DFT results

single titanium adatom on the clean (001) face of tetragonal W₂N isostructural with β-Mo₂N by rev-vdW-DF2 (remark: the adatom is metastable, as it's lower once it enters or rearranges the surface; the surface is metastable, as it has a lower form) -> shortest distance to an N atom at the most stable adsorption site 1.92 Å, adatom height at the lowest-energy site, relative to the outermost atom of the clean surface 1.52 Å, atoms-in-molecules (AIM) charge at the lowest-energy site 0.85 e, absolute Hirshfeld spin moment of the adatom at its most stable site 0.00 μB
anatase TiO2 with 2 Sc for Ti and 1 W for Ti in 8 formula units, lowest arrangement found, stress-free, space group P1, the ideal anatase cell's axes a ≤ b, single domain at 0 K and fixed strain by PBEsol (remark: the same calculation in r2SCAN+rVV10 missed its lab check; functionals disagree over twofold along one direction; functionals disagree on whether it's polar; the cell is polar, so this may be a frozen ferroelectric's response) -> Tr(ε_static)/3 74.4, a-axis static dielectric constant 115, static dielectric constant along b 84.8, static permittivity εc 23.5
amorphous indium gallium zinc oxide with an atomic ratio of In:Ga:Zn = 1:3:2, O atom (bonded to 2 Ga and 1 Zn; 3.31 Å from the defect) at interstitial H (charge -1; as H on metal; nearest metals Ga at 1.6 Å, Ga at 2.5 Å, Zn at 2.8 Å, Zn at 2.9 Å and Zn at 3.4 Å) by HSE06 on r²SCAN geometries (remark: such values missed their lab check; a learned potential made the glass; usually not the lowest form at this charge; includes a lasting rearrangement of the glass) -> nuclear quadrupole coupling constant C_Q of ¹⁷O 4.81 MHz
bare Ru(0001), reaction RuO4 → RuO3* + O* at a full inhibitor layer of HCOOH (bound by HCOOH → CHO2* + ½ H2; 7.6 per nm²), 1.57 nm² cell, gas at 10 Pa by transition-state theory on rev-vdW-DF2//r²SCAN+rVV10 (remark: not checked against measurements; from a constrained structure, not a true saddle; other bonds change too; the top may be a constrained point on the way into the layer; with estimated vibrations) -> decadic logarithm of the rate coefficient in s⁻¹ for reaction out of the adsorbed state at 250 °C 0.3
the gas-phase dissociative ionization e⁻ + Ru(CO)3(OH2) → Ru(CO)2(OH2)⁺ + CO + 2 e⁻ by PBE0-D3(BJ)//ωB97X-D3(BJ) (remark: not checked against measurements) -> thermochemical threshold at 0 K 8.48 eV
the gas-phase dissociative ionization e⁻ + GaCl2(NH3) → GaCl(NH3) + Cl⁺ + 2 e⁻ by CCSD(T)//ωB97X-D3(BJ) (remark: not checked against measurements) -> thermochemical threshold at 0 K 15.44 eV
BPSG oxide with atomic ratios B/Si = 3/14 and P/Si = 2/14 (simulation cell Si₂₈B₆P₄O₇₅), reaction Si-O + H2 → Si-H + H-O of one molecule with one Si-O bond, at one 1.62 Å bond picked as typical, with the attacked Si bonded to 4 O, and the leaving O to 2 Si at an angle of 136° to the bond by r²SCAN on r²SCAN+rVV10 geometries (remark: the same calculation in r2SCAN+rVV10 missed its lab check on reaction energies; the glass is a bond-switching model) -> net reaction energy E_rxn (reference: molecule in vacuum and empty glass matrix, negative values favorable) 1.37 eV
Rh(111) carrying one adatom, reaction Rh(hfac)3* → Rh(hfac)3(g) at the added Rh atom (originally bonded to 3 Rh), 1.55 nm² cell by r²SCAN+rVV10 (remark: not checked against measurements; a state may be metastable; crowded by its periodic images; its electronic state is in doubt; r2SCAN+rVV10's magnetism here may be an artefact) -> energy required for desorption of the etch product 4.67 eV